Calculated properties

Q: What does PBEsol+DMFT give for Cd2CuO4Sn [Imm2] (remark: doubtful: the result may have an error that comes from the set-up or the analysis)?
A: The mass enhancement of the quasiparticles is 1.135.